Computed values

Compound; Symmetry; Case; Theory; Remark; Result; experimental value
Na2 P1 S4 Tl1; I-42m, No. 121; -; optPBE-vdW; -; mean atomic volume 25.5 Å³ per atom; -
Hf2Zr3N4; P-3m1; +3% biaxial strain in the (0001) plane, other dimensions held; DFT (PBEsol); doubtful: the average over energy may be far from the value at the Fermi level itself, and can even change the other way; average DOS within approximately ±0.2 eV of the Fermi level 0.565 states/eV per atom; -
Ca2CrP3; P-1; -2% biaxial strain in the (001) plane; DFT (r2SCAN); -; "maximum distance from Cr to its first-shell neighbors 2.225 angstrom; lattice strain perpendicular to the (001) planes 1.231 %"; -
F6 N1 O2 P1; C2/m, No. 12; +2% biaxial strain parallel to (001), zero out-of-plane strain; DFT (r2SCAN); -; calculated E_g 3.89 eV; -
C3 Cd2 Zr5; R-3m, No. 166; -; PET-MAD-S 1.6 (machine-learned potential); without LO-TO splitting; highest phonon wavenumber at q = 0 (without LO–TO splitting) 546 cm⁻¹; -
C1 Ge5 Pb1 Si4 Sn1; R3, No. 146; +2.4% equibiaxial strain in (0001); MGGAC; -; average DOS within approximately ±0.4 eV of the Fermi level 0.055 states/eV per atom; -
Ag6 In1 Mg5; Immm, No. 71; -; DFT (r2SCAN); -; "average DOS within approximately ±0.4 eV of the Fermi level 0.252 states/eV per atom; Voigt–Reuss–Hill shear modulus 27.33 GPa; E_VRH 72.96 GPa; Poisson's ratio from the Hill-averaged bulk and shear moduli 0.335; longitudinal sound speed in the polycrystalline material 4.050 km s⁻¹; polycrystalline transverse sound velocity 2.019 km s⁻¹"; -
La2O3; Pnma; +0.5% biaxial strain in the (100) plane; DFT (r2SCAN); -; "lattice parameter along the a axis 6.270 angstrom; b-axis length 3.614 angstrom; c-axis lattice parameter 14.02 angstrom; mass density 6.815 g/cm³; avg. NN distance r_NN 2.414 angstrom; shortest bond length from O to its first coordination sphere 2.362 angstrom"; unstrained La2O3 (P-3m1): density 6.58 g/cm³
bismuth selenide iodide (BiSeI); P2_1/m, No. 11; +1% biaxial strain parallel to (100), zero out-of-plane strain; rev-vdW-DF2; -; "hole conductivity effective mass (directional harmonic mean) 0.996 m_0; E_strain 1.142 meV atom⁻¹; mean in-plane stress (negative in compression) 0.523 GPa"; -
Br5 Mn1 Sc1; C2/c, No. 15; -; DFT (r2SCAN); -; ΔH_f -1.70 eV atom⁻¹; -
MgHg2ZnTe4; P-4m2; -; HSE12; -; calculated direct gap E_g,dir 1.438 eV; -
Ag1 Hf1 Zr1; P4/mmm, No. 123; -; DFT (PBEsol); -; ΔH_f -0.13 eV atom⁻¹; -